Simulation summary

compound, case, functional, remark, net spin on all the Mg atoms [electrons], net spin on all the Na atoms [electrons], net spin on all the O atoms [electrons]
rock salt MgO, "sodium at the magnesium position next to sodium at the magnesium position, Q = 0, S = 1, pseudo-D2h symmetry", r²SCAN on HSE06 geometries, "HSE06, which gave the structure, may spread the hole too far", -0.05, 0.01, 2.03